{"compound": "bare W(110) versus amorphous Si3N4 with 4.3 NH2 and 4.3 NH per nm²", "system": "initial uptake of Mo(CO)6 after the inhibitor acetic acid (100 Pa; a full layer wherever it stays), precursor at 10 Pa", "method": "transition-state theory on rev-vdW-DF2//r²SCAN+rVV10 (no better than guessing on published processes)", "remark": "this method missed its lab check on sticking probabilities; first steps on ideal surfaces, not a film's selectivity; one patch of a glass that a learned potential made; the slab has a lower form; this approach missed its lab check on selectivity; uptake on W(110) may be too low", "log10 of the uptake rate on W(110) over that on Si3N4 (150 °C)": -3.8, "log10 of the uptake rate on W(110) over that on Si3N4 (250 °C)": -3.5, "log10 of the uptake rate on W(110) over that on Si3N4 (350 °C)": -3.3}